HISS gives a (110) film of Ti3RhPt2 (about 8 Å thick ({110} on the underlying tetragonal axes)) a density of states within about 0.2 eV of the Fermi level of 0.729 states/eV per atom.